## NdCu2Si2 (I4/mmm)
r²SCAN results
states at the Fermi level: 0.24 per eV per atom

## Ag2Mg7 (P-3m1, trigonal)
r²SCAN results
states at the Fermi level: 0.29 per eV per atom

## GaZn3Sc2 (Fmmm, orthorhombic)
r²SCAN results
states at the Fermi level: 0.51 per eV per atom

## Y3Co7B2 (R-3m)
r²SCAN results
states at the Fermi level: 0.34 per eV per atom

## Ti2Ge (Pnma, orthorhombic)
r²SCAN results
states at the Fermi level: 0.63 per eV per atom

## Hg2Sr (Imma, orthorhombic)
r²SCAN results
states at the Fermi level: 0.57 per eV per atom

## CuRu2P4O14 (P-1, triclinic)
r²SCAN results
states at the Fermi level: 0.18 per eV per atom

## UFe4Al8 (I4/mmm)
r²SCAN results
states at the Fermi level: 0.53 per eV per atom